{"formula": "a regular Si-Si bond with added N near the interface of SiO2 on Si(001)", "case": "0.2 Å into the amorphous SiO2 from interface 2", "xc": "HISS", "remark": "one site in one model; shallow levels aren't counted; the defect moves or rebonds away from this site; its rebonding leaves an atom further out short of a bond", "thermodynamically stable charge state with the Fermi level at the Si valence band maximum [e]": 1, "stable charge state at the Si CBM [e]": -1}
{"formula": "Mo(110), with half a layer of O in threefold hollows (2×1)", "case": "one impact of a neutral 50 eV Ar atom, incident along the normal, aimed at a point 0.1 Å from the highest Mo atom, on a line that passes 1.77 Å from O 1.1 Å above the top and 1.78 Å from O 1.1 Å above the top, slab at 0 K, depths below the host's highest atom, negative above it", "xc": "r2SCAN molecular dynamics", "remark": "one trajectory, not a mean", "potential energy gain after 0.8 fs [eV]": -0.03, "potential energy gain after 5 fs [eV]": 0.03, "potential energy gain after 9.2 fs [eV]": 0.66, "potential energy gain after 13.5 fs [eV]": 3.43, "potential energy gain after 18 fs [eV]": 16.60, "potential energy gain after 21.3 fs [eV]": 34.90}
{"formula": "α-cristobalite SiO2(101) with a surface OCH3 density of 4.9 nm⁻²", "case": "O atom (in OH; bonded to H, and to C of the surface; accepting an H bond from O, donating an H bond to O) of reacted H2O (split into CH4O (with CH3 from the slab, with no bond to the surface) and H (on O)), coverage 0.61 per nm²", "xc": "r2SCAN on r2SCAN+rVV10 geometries", "remark": "other products may be lower", "Bader atomic charge q(O) in the electronic ground state [e]": -1.19, "q_Bader(O) with the core hole (hole charge included) [e]": -0.71, "adsorbate's uptake of Bader electrons in response to core ionisation (overstates the charge transfer)": 0.35}
{"formula": "low-density a-InGaZnO4 (ρ = 4.75 g/cm³)", "case": "O atom (bonded to 1 In, 1 Ga and 1 Zn; 3.77 Å from the defect) at an O vacancy holding one H (charge -1; as H on metal; the missing O was bonded to 3 In; nearest metals In at 1.7 Å, In at 1.7 Å, In at 2.2 Å, Zn at 3.1 Å and Zn at 3.3 Å)", "xc": "HSE06 on r2SCAN geometries", "remark": "such values missed their lab check; a learned potential made the glass; it may ionize in a larger cell; metals trap two of the electrons, and in HSE06 such forms are almost never as stable as charge +1", "¹⁷O quadrupolar coupling constant C_Q [MHz]": 6.15}
{"formula": "WC (tungsten monocarbide)", "sg": "P-6m2", "case": "F_i migration, on the way F takes a site of C and pushes that atom out, in the fastest direction, along [001]", "xc": "r2SCAN + harmonic transition-state theory", "remark": "not checked against measurements; a lower path may have been missed; most of the impurity would be trapped at vacancies, so a measured diffusivity would be lower", "log₁₀[D(100 °C)/(m² s⁻¹)]": -54.4, "log₁₀[D(400 °C)/(m² s⁻¹)]": -32.6, "log₁₀[D(800 °C)/(m² s⁻¹)]": -22.4, "activation energy for diffusion from the Arrhenius slope at 400 °C [eV]": 3.63, "log₁₀[D₀/(m² s⁻¹)] at 400 °C": -5.4}
{"formula": "SiI3* → SiI2* + I* on the Ni-terminated δ-Ni2Si(100) surface (b < a < c setting) with 13.4 Si/nm² preadsorbed", "case": "1.05 nm² cell", "xc": "rev-vdW-DF2", "remark": "the surface itself rearranges", "dTS(I-Si), breaking bond [Å]": 3.38, "TS imaginary mode frequency with a frozen slab (absolute value) [1/cm]": 136, "total net Bader charge of the adsorbed species in the TS geometry [e]": -0.43, "zero-point energy correction to the forward activation energy [eV]": -0.02}
{"formula": "Al (aluminium)", "sg": "Fm-3m", "case": "randomly distributed substitutional As on Al sites, 2.9 per 100 lattice sites", "xc": "DFT (PBEsol)", "atomic RMSD from ideal lattice sites [Å]": 0.03, "max. principal strain vs. ideal crystal of equal volume, any cell, ±2 % points [%]": 0.9}
{"formula": "InP (indium(III) phosphide)", "sg": "F-43m", "case": "ordered alloy with Be substituting for 1 of 8 In atoms, neutral In7BeP8 cell of symmetry F-43m, in shear on (111) along [11-2], other stresses relaxed", "xc": "DFT (r2SCAN)", "separation of the beryllium–phosphorus neighbours most extended by the load when sheared to 38.5% strain [Å]": 2.488, "separation of the beryllium–phosphorus neighbours most extended by the load when sheared to 39.4% strain [Å]": 2.513}
{"formula": "NiAl", "sg": "Pm-3m", "case": "adsorbed atomic H on the (110) surface, unreconstructed, with the step along [1-11], on the vicinal (5 4 -1) surface with terraces 10.5 Å wide, one H per 9.9 Å of step, with H at the step, bonded to 1 Ni of the step's edge and 1 Al of the step's edge", "xc": "RPBE on rescaled PBEsol geometries", "remark": "not checked against measurements", "ΔE vs. lowest-energy terrace site [eV]": -0.13}
{"formula": "amorphous In-Ga oxide (In:Ga = 3:1)", "case": "Ga atom (bonded to 5 O at 1.86 to 2.17 Å), defect-free, quenched sample 8", "xc": "DFT (r2SCAN)", "remark": "such values missed their lab check; a learned potential made the glass", "⁷¹Ga QCC (C_Q) [MHz]": 17.8, "quadrupolar asymmetry": 0.85}
{"formula": "amorphous In-Ga-Zn oxide (In:Ga:Zn = 2:1:2)", "case": "In atom (bonded to 5 O; 4.00 Å from the defect) at an O vacancy holding one H (charge +1; as H on metal; the missing O was bonded to 1 In, 1 Ga and 1 Zn; nearest metals Ga at 1.7 Å, In at 2.3 Å, Zn at 2.4 Å, In at 3.3 Å and Zn at 3.3 Å)", "xc": "DFT (r2SCAN)", "remark": "such values missed their lab check, which had only other elements; a learned potential made the glass", "C_Q(¹¹⁵In) [MHz]": 179, "quadrupolar asymmetry": 0.18}
{"formula": "am-In2O3", "case": "O atom (bonded to 4 In; 3.12 Å from the defect) at an O vacancy holding two H (charge +2; as one H on metal and a hydroxyl; the missing O was bonded to 4 In; nearest metals In at 2.0 Å, In at 2.3 Å, In at 2.4 Å, In at 2.9 Å and In at 4.0 Å)", "xc": "HSE06 on r2SCAN geometries", "remark": "such values missed their lab check; a learned potential made the glass", "¹⁷O quadrupolar coupling constant C_Q [MHz]": 3.59}